{"compound": "free-standing (111) slab of polar orthorhombic (Pca21) ZrO₂ with 8 cation layers", "system": "polar c axis, 46 Å² surface cell with 4 H₂O adsorbed per face and 1 H⁺ moved from the P+ face to the P− face", "method": "r2SCAN+rVV10", "remark": "not checked against measurements", "surface energy (mean of both faces, relative to the crystal and free H2O at 0 K) [J/m2]": -0.32, "energy relative to the bulk monoclinic (P21/c) phase and free H2O at 0 K [meV per cation]": -22.2, "energy of the crystal that it was cut from relative to the bulk monoclinic (P21/c) phase [meV per cation]": 34.8, "energy change from the bare film (per cell, taking up H2O, negative if favorable) [eV]": -11.424}
{"compound": "a free-standing (111) film of 5 cation layers cut from polar orthorhombic (Pca21) HfO2", "system": "polar axis c, at -1.5% biaxial strain, with 1 × (OH⁻ added on the positive face and H⁺ added on the negative face) per 44 Å² cell", "method": "r2SCAN+rVV10", "remark": "not checked against measurements", "surface energy (mean of both faces, relative to the equally strained crystal and free H2O at 0 K) [J/m2]": 1.19, "energy relative to the bulk monoclinic (P21/c) phase without strain and free H2O at 0 K [meV per cation]": 389.3, "energy of the equally strained crystal that it was cut from relative to the bulk monoclinic (P21/c) phase without strain [meV per cation]": 65.5, "energy change from the bare film (per pair of charges put on the faces, taking up H2O, negative if favorable) [eV]": -2.822}
{"compound": "vacuum-separated Hf₀.₅Zr₀.₅O₂ (001) slab containing 6 cation layers and constructed from the monoclinic structure (space group P21/c)", "system": "Hf/Zr alternating plane by plane, after adsorption of 2 H₂O per side per 27 Å² cell", "method": "r2SCAN on r2SCAN+rVV10 geometries", "remark": "the same calculation in r2SCAN+rVV10 missed its lab check", "surface energy (mean of both faces, relative to the crystal and free H2O at 0 K) [J/m2]": -0.09, "energy change from the bare film (per H2O taken up, negative if favorable) [eV]": -1.461}